Computed values

Compound; Symmetry; System; Method; Remark; Result
gas-phase reaction WOCl → WCl + O; -; -; ωB97M-V//PBE0-D3(BJ) in PySCF; not checked against measurements; reaction enthalpy at 298 K 700.3 kJ/mol
C₂H₄ on the Co/Si-terminated (110) surface of CoSi₂; -; -; detailed balance with unit sticking on optB88-vdW//rev-vdW-DF2; the same calculation in rev-vdW-DF2 missed its lab check on binding energies; "log10 of the desorption rate constant in s⁻¹ (200 °C) 1.9; log10 of the desorption rate constant in s⁻¹ (300 °C) 4.5; log10 of the desorption rate constant in s⁻¹ (400 °C) 6.3"
clean Cu(111) surface; -; "reaction C6H4N3* + H2 → benzotriazole + H* at a full inhibitor layer of benzotriazole (bound by benzotriazole → C6H4N3* + ½ H2; 4.7 per nm²), 1.48 nm² slab cell, gas phase at 10 Pa"; transition-state theory on r2SCAN+rVV10; this method missed its lab check on layers' densities and losses; "log10 of the reverse rate constant in s⁻¹ (250 °C) 4.7; log10 of the reaction probability per collision (250 °C) -7.9"
single Mo adatom on Mo(110) with Si preadsorbed at 14.3 × 10¹⁴ atoms/cm²; -; slab cell with a surface area of 1.12 nm²; optB88-vdW//rev-vdW-DF2; "the same calculation in rev-vdW-DF2 missed its lab check on clean surfaces; the surface itself rearranges"; "formation energy (against Mo(s)) 0.09 eV; change in adsorption energy from the clean surface (positive if weaker) -0.94 eV"
4H-carborundum; -; B–H complex (B_Si–Hᵢ), 4H polytype, charge -1, spin 1/2, on the hexagonal site of Si, about C3v symmetry, nucleus: Si with 4 C at 1.88 to 1.89 Å, 4.77 Å from the atom with the most spin, mean of 3 alike; DD-PBE0 on HSE06 geometries; the isotropic part lacks core polarization; "isotropic ²⁹Si hyperfine coupling a -10.6 MHz; axial ²⁹Si hyperfine coupling b (A∥ = a + 2b) 0.09 MHz"
second intermediate in the aqueous oxidation of the Ge-Si bond of Ge(GeH3)(SiH3)(OH)-SiH3 (a cluster model of SiGe) by H2O2; -; "3 further explicit waters, etchant at 1 mol/L, multistep oxidation; at this point: with the bond broken and nothing in its place"; ωB97M-V/SMD//B3LYP-D4; -; "intrinsic atomic orbital charge on the central Ge -0.02 e; intrinsic atomic orbital charge on the leaving Si 1.01 e"
low-density amorphous InGaZnO₄ (5.24 g/cm³); -; "O atom (bonded to 1 In, 1 Ga and 1 Zn; to 2 In, 1 Ga and 1 Zn without the defect; 3.01 Å from the defect) at interstitial H (charge +1; as a hydroxyl; nearest metals Ga at 2.4 Å, Zn at 2.5 Å, In at 2.9 Å, Zn at 2.9 Å and Zn at 3.0 Å)"; r²SCAN; "not checked against measurements; a learned potential made the glass; includes a lasting rearrangement of the glass; without the cell's charged background, about 0.2 eV higher per unit of positive charge; with the core hole its sign may differ"; "initial-state O 1s binding-energy shift (relative to its element's mean in the defect-free film) -0.14 eV; initial-state O 1s binding-energy shift (relative to the same atom without the defect) -0.20 eV"
wurtzite-type AlN with zinc substituted on 25% and tin on 25% of the cation sites; -; no applied stress, one SQS realization with cell contents Al₂₄Zn₁₂Sn₁₂N₄₈, uniformly poled (one domain); PBEsol; "not checked against measurements; the gap is narrow, which makes responses unsure"; "piezoelectric constant e33 1.34 C/m²; piezoelectric constant e31 -0.59 C/m²; piezoelectric constant e15 -0.40 C/m²; piezoelectric constant e31,f of a clamped film -1.02 C/m²"
O vacancy in a stack of amorphous Al₂O₃ sandwiched between TiN(001) electrodes; -; site in the amorphous Al₂O₃ film with 3 Al bonds, 8.7 Å from the electrode's outermost plane at interface 2, 8.6×10¹³ cm⁻²; r²SCAN; "one site in one model; not checked against measurements"; "formation energy at the electrode's Fermi level (against O2 molecules) 6.68 eV; scavenging energy to move this site's O into the electrode (negative if favourable) (on an inner site of the electrode's N, which is pushed towards the interface or into it) 7.38 eV; scavenging energy to move this site's O into the electrode (negative if favourable) (in a vacancy of N that the electrode already has) 2.07 eV; energy to move this site's O to the nearer interface (negative if favourable) 2.28 eV"
slab model of the orthorhombic Pca21 Hf₀.₅Zr₀.₅O₂ (110) surface (free-standing, 16 cation layers); -; polarization along the c axis, alternating Hf/Zr layers, bare surfaces; r2SCAN+rVV10; not checked against measurements; "mean bond length of O bound to 2 cations (at the surface) 2.00 Å; mean Bader charge of O bound to 2 cations (at the surface) -1.26 e; mean bond length of O bound to 3 cations (at the surface) 2.11 Å; mean Bader charge of O bound to 3 cations (at the surface) -1.31 e"
monoclinic HfO₂(001) film on an amorphous SiO₂ substrate; -; "Hf atom (bonded to 5 O at 2.05 to 2.23 Å and 1 Si at 2.75 Å; 2.0 Å from the defect's centre; 1.2 Å into the monoclinic HfO2 from the interface) at an O vacancy (charge -1; spin moment 1 μB; 0.5 Å into the monoclinic HfO2 from the interface) in a stack"; r2SCAN ΔSCF on HSE06 geometries; "atoms' shifts narrowly missed their lab check; one small model of the interface; the mean of any spin-split line; the frozen core made Hf's shifts 21% too large in test molecules"; core-level Hf 4f binding-energy shift (relative to the mean line inside the monoclinic HfO2 without the defect) -1.46 eV
α-Al2O3; R-3c; C on Al's site next to interstitial H, charge +2, C1 symmetry, local vibrational mode: the 5th highest of 6, a bend or wag of H across its bond to O; r²SCAN; may depend on the cell's size and k-points; "harmonic wavenumber 1134 cm-1; harmonic wavenumber (¹⁸O in place of ¹⁶O at an O 1.01 Å from the defect's H) 1131 cm-1"
GaCl₃/hydroxylated anatase TiO₂(001), terminal OH density 4.7 nm⁻²; -; 0.78 intact molecules per nm²; HSE06-D3//r2SCAN+rVV10; "not checked against measurements; the real surface's reconstruction is left out; counts from the monomer, though the vapour can be largely dimers"; adsorption energy (negative if bound) -1.89 eV
atomic nitrogen on the bare W(110) surface; -; adsorbate density 0.88 nm^-2; r2SCAN+rVV10; -; "net Bader charge on the adsorbate -1.35 e; work function change on adsorption 0.02 eV; magnitude of the adsorbate's Hirshfeld spin moment 0.00 μB"
polar orthorhombic (Pca21) Hf0.5Zr0.5O2 with Sc on 12.5% of the cation sites and compensating vacancies on 3.12% of the O sites; -; (001) film at -2% biaxial strain, one quasi-random Hf14Zr14Sc4O62 cell, single domain, axis 1 the long one and 3 along the polarization as counted from fluorite; r2SCAN+rVV10; "the polar phase is strongly distorted; functionals disagree widely"; "clamped-ion piezoelectric constant e33 0.52 C/m²; internal-strain part of the piezoelectric constant e33 0.33 C/m²"
pair of neutral S and Se atoms in vacuum; -; for the lowest-energy unrestricted determinant found; scalar-relativistic r2SCAN; -; "expectation value of S² (1.1 Å apart) 2.01; expectation value of S² (1.2 Å apart) 2.01; expectation value of S² (1.3 Å apart) 2.01; expectation value of S² (1.4 Å apart) 2.01; expectation value of S² (1.5 Å apart) 2.01; expectation value of S² (1.6 Å apart) 2.01"